First-principles data

tetragonal Cu1 In1 Ti1 Zr1 in P4mm, No. 99 by MACE-MPA-0 (machine-learned potential) → bulk modulus 95 GPa